Computed values

| formula | case | theory | remark | adlayer thickness from the outermost atom of the uncoated surface to that of the adsorbates, disregarding hydrogen [angstrom] |
|---|---|---|---|---|
| pristine W(110) | ordered monolayer of the phosphonic acid C7H9O3P (R-PO(OH)2 → RPO3H* + ½ H2, R = benzyl), 3.54 molecules per nm², 1 per cell | rev-vdW-DF2 | this kind of calculation missed its lab check | 7.1 |
| pristine Al(111) | ordered monolayer of the thiol C7H8S (R-SH → RS* + ½ H2, R = benzyl), 3.63 molecules per nm², 1 per cell | rev-vdW-DF2 | this kind of calculation missed its lab check | 6.4 |
| clean MgO(100) surface | ordered monolayer of the sulfonic acid C10H5F17O3S (R-SO3H → RSO3* + H*, R = 1H,1H,2H,2H-perfluorodecyl, H* on a surface anion), 2.84 molecules per nm², 1 per cell | rev-vdW-DF2 | this kind of calculation missed its lab check | 14.1 |
| m-ZrO2(-111) (hydroxylated, 4.5 bridging OH per nm²) | ordered monolayer of the silanetriol C4H12O3Si (O-H* + R-Si(OH)3 → O-Si(OH)2R* + H2O, R = butyl), 2.25 molecules per nm², 1 per cell | rev-vdW-DF2 | this kind of calculation missed its lab check; the silanes aren't cross-linked; protons moved, so the layer isn't quite the equation's product; includes a rearrangement of the surface | 3.5 |